Task: estimate the r2SCAN meta-GGA result for CaNi₅ (F4̄3m, #216).
Answer: formation energy E_f of the most favorable swap defect between two different elements -0.35 eV

Q: What does r2SCAN meta-GGA give for Mn₅Ga₂Si (I4/mmm, #139)?
A: The formation energy E_f of the most favorable swap defect between two different elements is 0.19 eV.

Q: What does r²SCAN+rVV10 give for ordered WTe₀.₅Se₁.₅ (Cmce, #64)?
A: The formation energy E_f of the most favorable swap defect between two different elements is 7.82 eV.

Task: estimate the r²SCAN+U result for Mn₂ScSbO₆ (C2/c, #15) (elements: metals).
Answer: formation energy E_f of the most favorable swap defect between two different elements 0.41 eV

Q: What does r²SCAN+rVV10 give for CsAgHfSe2S (P21/m)?
A: The formation energy E_f of the most favorable swap defect between two different elements is 1.50 eV.

Task: estimate the r²SCAN+rVV10 result for KTmZrSe₄ (Pnma, #62).
Answer: formation energy E_f of the most favorable swap defect between two different elements -0.22 eV

Task: estimate the HSE06 hybrid DFT result for RbGaPo₂ (I4/mcm, #140) (elements: metals).
Answer: formation energy E_f of the most favorable swap defect between two different elements 3.16 eV

Q: What does r²SCAN+rVV10 give for CsRhTe₂ (R3̄m, #166) (elements: metals)?
A: The formation energy E_f of the most favorable swap defect between two different elements is 1.77 eV.

Task: estimate the r2SCAN meta-GGA result for Ca₃Ga₂Sn₃O₁₂ (I4₁/acd, #142) (elements: metals).
Answer: formation energy E_f of the most favorable swap defect between two different elements -0.19 eV

Task: estimate the r2SCAN meta-GGA result for LuNi (Cmcm, #63) (elements: metals) (remark: another defect is cheaper).
Answer: formation energy E_f of the most favorable swap defect between two different elements 4.36 eV

Task: estimate the r2SCAN meta-GGA result for MnAs (Fm-3m) (elements: metals).
Answer: formation energy E_f of the most favorable swap defect between two different elements 3.59 eV

Task: estimate the r²SCAN+rVV10 result for BaMg2Bi2 (P-3m1) (elements: metals).
Answer: formation energy E_f of the most favorable swap defect between two different elements 2.99 eV

Task: estimate the r²SCAN+rVV10 result for skutterudite Sn₃Ir₂Te₃ (R3̄, #148) (elements: metals).
Answer: formation energy E_f of the most favorable swap defect between two different elements 1.04 eV

Task: estimate the r2SCAN meta-GGA result for ZnWN₂ (P6₃/mmc, #194) (elements: metals).
Answer: formation energy E_f of the most favorable swap defect between two different elements 5.80 eV

Q: What does r²SCAN+rVV10 give for ScTe₂ (Immm, #71)?
A: The formation energy E_f of the most favorable swap defect between two different elements is 1.86 eV.

Task: estimate the r²SCAN+rVV10 result for Ca₅Cu₂Ga₂As₄S₂ (R3̄m, #166) (elements: metals) (remark: another defect is cheaper).
Answer: formation energy E_f of the most favorable swap defect between two different elements 2.58 eV

Q: What does r2SCAN meta-GGA give for KCuZrTeSe₂ (Pnma, #62) (remark: another defect is cheaper)?
A: The formation energy E_f of the most favorable swap defect between two different elements is 1.83 eV.

Task: estimate the r2SCAN meta-GGA result for Sr₂MgPt₂ (Immm, #71).
Answer: formation energy E_f of the most favorable swap defect between two different elements 1.31 eV

Task: estimate the r2SCAN meta-GGA result for LiReN2 (P63/mmc) (elements: metals).
Answer: formation energy E_f of the most favorable swap defect between two different elements 7.59 eV

Q: What does r2SCAN meta-GGA give for L21 Co₂TaAl (elements: metals)?
A: The formation energy E_f of the most favorable swap defect between two different elements is 1.81 eV.

Task: estimate the r2SCAN meta-GGA result for Ni₆Pt₅ (P1, #1).
Answer: formation energy E_f of the most favorable swap defect between two different elements -0.14 eV

Q: What does r2SCAN meta-GGA give for RuAl₆ (Cmcm, #63) (elements: metals)?
A: The formation energy E_f of the most favorable swap defect between two different elements is 1.61 eV.

Q: What does r2SCAN meta-GGA give for Cs2CuGaP2 (P42/m) (elements: metals) (remark: another defect is cheaper)?
A: The formation energy E_f of the most favorable swap defect between two different elements is 2.10 eV.

Task: estimate the r2SCAN meta-GGA result for La₈Rh₇ (P3̄m1, #164) (elements: metals) (remark: another defect is cheaper).
Answer: formation energy E_f of the most favorable swap defect between two different elements 5.31 eV